First-principles data

Q: What does r2SCAN+rVV10 give for rhombohedral Ge4Sb2S7 (R-3m) (uniaxial strain ε = -3% along [1-100])?
A: The strain-induced change in total energy is 6.074 meV per atom and the uniaxial stress (+ tensile, − compressive) is -2.971 GPa.